Simulation summary

YB₂C₂ (space group P4/mbm), Sr substituting for Y, 1 out of 8 by PET-OMAD-S (machine-learned potential) -> substitutional energy 1.20 eV